First-principles data

compound & case & functional & lowest Wiberg bond order from Sr to the ligand's carboxyl O & highest Wiberg bond order from Sr to the ligand's carboxyl O & Wiberg bond order from Sr to the ligand's amine N & lowest Wiberg bond order from Sr to water & highest Wiberg bond order from Sr to water \\
\hline
[Sr(C10H12N2O8)(H2O)3]2- in aqueous media & tricapped trigonal prismatic, singlet, ligand bound by 2 amine N and 4 carboxyl O; ligand, in any protonation state: ethylenediaminetetraacetate & ωB97M-V/SMD//B3LYP-D4 with no outer waters & 0.04 & 0.06 & 0.04 & 0.03 & 0.05 \\